Calculated properties

Na3GaF6 (sodium hexafluorogallate) (#148), Zn_Ga defect, 1 in 4
functional: PBEsol
energy of substitution: 4.3 eV